Calculated properties

We ran DFT-HSE06 on Ca1 O9 Sn3 Sr2 (space group Pm, No. 6) and found that its theoretical energy gap is 3.72 eV.
As measured, I (Cmce) at ambient pressure has a band gap of 1.35 eV (electrical and photoconductivity measurements). When I (space group I4/mmm, No. 139) (4 GPa) is calculated with HSE06+D3(BJ), the theoretical energy gap is 0.00 eV.
We ran DFT (LDA) on In5BP4Sb2 (space group Pm) and found that its theoretical energy gap is 0.00 eV.
When Co1 Pt5 Zn4 (space group P4/mmm, No. 123) ((001) in-plane biaxial strain of +1%, no out-of-plane cell relaxation) is calculated with DFT-PBEsol, the theoretical energy gap is 0.00 eV.
We ran DFT-r2SCAN on Ge1 Ni1 Pd1 Sr1 (space group P-6m2, No. 187) and found that its theoretical energy gap is 0.00 eV.
We ran DFT-r2SCAN on Si3 Ti2 Zr1 (space group I4/mmm, No. 139) and found that its theoretical energy gap is 0.00 eV.
We ran HSEsol on Al6 Ir1 Ni4 Pt1 (space group I4mm, No. 107) and found that its theoretical energy gap is 0.00 eV.
We ran revM11 on Rb3 Se1 Ta1 Te3 (space group R3m, No. 160) (with the lattice vectors of K3TaSeTe3) and found that its theoretical energy gap is 6.34 eV.
We ran TM on Hf1 Pt1 S6 Sn1 (space group Cm, No. 8) and found that its theoretical energy gap is 1.30 eV.
We ran DFT-HSE06 on Bi2 O8 Ta1 Y1 (space group Immm, No. 71) and found that its theoretical energy gap is 0.16 eV.
When Ba1 Hf1 O8 Sb2 (space group C2/m, No. 12) is calculated with DFT-HSE06, the theoretical energy gap is 4.34 eV.
When Au3 Ca2 P1 (space group R-3m, No. 166) (with the lattice vectors of Ca2Rh3P) is calculated with DFT-HSE06, the theoretical energy gap is 0.00 eV.
When C8H6N2O2Te4 (space group P-1) (at 1.5 GPa) is calculated with rev-vdW-DF2, the theoretical energy gap is 0.00 eV.
We ran DFT-HSE06 on Cu1 Rh1 Sc2 (space group Fm-3m, No. 225) and found that its theoretical energy gap is 0.00 eV.
We ran DFT-HSE06 on Nb2Co4Al3 (space group P-3m1) and found that its theoretical energy gap is 0.00 eV.
When O6 Pb2 Sn1 Zr1 (space group Pmm2, No. 25) is calculated with evGW@r2SCAN, the theoretical energy gap is 3.71 eV.
When Ni1 Pd1 Pt1 Si2 (space group Pmc21, No. 26) ((100) in-plane biaxial strain of +2.4%, no out-of-plane cell relaxation) is calculated with DFT-r2SCAN, the theoretical energy gap is 0.00 eV.
When Au2 Co7 (space group P-31m, No. 162) is calculated with HSE12s, the theoretical energy gap is 0.00 eV.
When C4H10Br2CuN10 (space group P-1, No. 2) is calculated with rVV10 (remark: doubtful: two programs disagree under rVV10), the theoretical energy gap is 0.73 eV.
We ran N12 on Pb3 S2 Sn3 Te4 (space group Pm, No. 6) (under uniaxial strain of -0.5% in the [100] direction) (remark: doubtful: the gap is so narrow that the bands may be crossed or inverted) and found that its theoretical energy gap is 0.11 eV.
We ran GW (G0W0@PBE) on Al1 Ga1 In2 N4 (space group P3m1, No. 156) and found that its theoretical energy gap is 1.04 eV.
When Bi1 In1 O8 V2 (space group I-4, No. 82) is calculated with GAM, the theoretical energy gap is 1.67 eV.
When PbGeSi3 (space group C2/m) is calculated with revTPSS, the theoretical energy gap is 0.00 eV.
We ran MS1 on Cu1 Pd2 Zr1 (space group I4/mmm, No. 139) (biaxial ε∥ = -4.5%, (110) plane) and found that its theoretical energy gap is 0.00 eV.
When As2 Ga3 In1 P2 (space group R3m, No. 160) is calculated with B3LYP, the theoretical energy gap is 1.27 eV.
We ran DFT-PBEsol on Y2PtPd3 (space group R-3m) and found that its theoretical energy gap is 0.00 eV.
We ran MS2 on Ge8 S3 Se4 Te1 (space group P4/mmm, No. 123) and found that its theoretical energy gap is 0.00 eV.
Experimentally, BaTiO3 (P4mm) has a band gap of 3.3 eV (n-type). We ran GW (G0W0@PBE) on tetragonal BaTiO3 (space group P4mm, No. 99) and found that its theoretical energy gap is 3.33 eV.
We ran WC on Cd1 Mg1 Se2 (space group Cmc21, No. 36) and found that its theoretical energy gap is 0.49 eV.
When Bi2 O6 Te1 (space group Cmce, No. 64) is calculated with revM11, the theoretical energy gap is 7.71 eV.
We ran DFT-PBEsol on Pd3 Pt3 Rh2 (space group C222, No. 21) and found that its theoretical energy gap is 0.00 eV.
When Hg1 S3 Se2 Zn4 (space group Imm2, No. 44) is calculated with DFT-HSE06, the theoretical energy gap is 2.03 eV.